First-principles data

The (01-11) surface of Dy2Fe14Al3 [R-3m] was studied in r2SCAN, where its surface energy equals 1.9 J/m2.
Hf$_{2}$TiO$_{6}$(311) surface [Pbcn, #60] was studied in r²SCAN+rVV10, where its surface energy equals 1.5 J/m2.
Within r2SCAN, the (11-21) surface of Lu3Mn3Ga2Si [P-62m] is found to have a surface energy of 1.5 J/m2.
Zr$_{2}$Pd$_{3}$P$_{3}$(101) surface [Pnma, #62] was studied in r2SCAN, where its surface energy equals 1.4 J/m2.
The (10-10) surface of ScTe [P63/mmc] was studied in r2SCAN, where its surface energy equals 0.6 J/m2.
Zr$_{3}$Sb(101) surface [I$\bar{4}$, #82] was studied in r2SCAN, where its surface energy equals 1.6 J/m2.
Lu$_{2}$Co$_{12}$P$_{7}$(11$\bar{2}$1) surface [P$\bar{6}$, #174] was studied in r2SCAN, where its surface energy equals 2.1 J/m2.
Within r²SCAN+rVV10, Pd$_{5}$Cd$_{3}$(114) surface [I4/mmm, #139] is found to have a surface energy of 1.5 J/m2.
Within r2SCAN, Ag$_{2}$HgO$_{2}$(100) surface [P4$_{3}$2$_{1}$2, #96] is found to have a surface energy of 0.6 J/m2.
HoIrSi$_{3}$(102) surface [I4mm, #107] was studied in r2SCAN, where its surface energy equals 1.5 J/m2.
Within r2SCAN, B2 ScAg(211) surface [Pm$\bar{3}$m, #221] is found to have a surface energy of 1.4 J/m2.
Within r2SCAN, ordered Mg$_{0.5}$Cd$_{0.5}$Ag$_{3}$(211) surface [Pmm2, #25] is found to have a surface energy of 1.0 J/m2.
Within r2SCAN, ordered Mg$_{0.5}$Zn$_{0.5}$S(113) surface [P$\bar{4}$m2, #115] is found to have a surface energy of 0.8 J/m2.
Within r2SCAN, CaW$_{2}$Al$_{4}$(101) surface [I4/mmm, #139] is found to have a surface energy of 1.8 J/m2.
The (111) surface of Tm4RhAg [F-43m] was studied in r2SCAN, where its surface energy equals 1.1 J/m2.
Within r²SCAN+rVV10, CaLaGa$_{3}$S$_{7}$(120) surface [Cmm2, #35] is found to have a surface energy of 0.8 J/m2.
ZrMo$_{7}$(102) surface [P4/mmm, #123] was studied in r2SCAN, where its surface energy equals 3.0 J/m2.
BaMnPF(112) surface [P4/nmm, #129] was studied in r2SCAN, where its surface energy equals 0.9 J/m2.
Within r2SCAN, Mg$_{2}$Zr$_{3}$O$_{8}$(10$\bar{1}$0) surface [P6$_{3}$mc, #186] is found to have a surface energy of 1.1 J/m2.
Within r2SCAN, Hf$_{2}$SnP(10$\bar{1}$1) surface [P6$_{3}$/mmc, #194] is found to have a surface energy of 1.3 J/m2.
Heusler Co$_{2}$NbAl(110) surface was studied in r2SCAN, where its surface energy equals 2.6 J/m2.
La$_{3}$ZnRhS$_{7}$(11$\bar{2}$2) surface [P6$_{3}$, #173] was studied in r2SCAN (remark: may be polar), where its surface energy equals 0.8 J/m2.
Within r2SCAN, the (311) surface of MgCo2O4 [Fd-3m] (no spin) is found to have a surface energy of 2.2 J/m2.
TiVB$_{2}$(001) surface [Amm2, #38] was studied in r2SCAN, where its surface energy equals 2.9 J/m2.
Within r²SCAN+rVV10, Na$_{2}$In$_{2}$GeS$_{6}$(110) surface [Cc, #9] is found to have a surface energy of 0.5 J/m2.
Within r2SCAN, Ca$_{3}$Zr$_{2}$O$_{7}$(001) surface [Cmcm, #63] (remark: may be polar) is found to have a surface energy of 2.9 J/m2.
The (130) surface of Li6Au [Cmcm] was studied in PBEsol, where its surface energy equals 0.6 J/m2.
Within r2SCAN, Zn$_{2}$BeO$_{3}$(110) surface [Cmc2$_{1}$, #36] is found to have a surface energy of 1.3 J/m2.
Within r2SCAN, the (112) facet of aluminum sulfide (Al$_{2}$S$_{3}$) [I4$_{1}$/amd, #141] is found to have a surface energy of 0.4 J/m2.
The (114) facet of rubidium perrhenate (RbReO$_{4}$) [I4$_{1}$/a, #88] was studied in r2SCAN, where its surface energy equals 0.2 J/m2.
Within r2SCAN, FeCoSi(201) surface [Pnma, #62] (remark: perhaps lowered by a distortion) is found to have a surface energy of 1.9 J/m2.
Within r2SCAN, Ag$_{2}$CdSiSe$_{2}$S$_{2}$(110) surface [Pc, #7] is found to have a surface energy of 0.3 J/m2.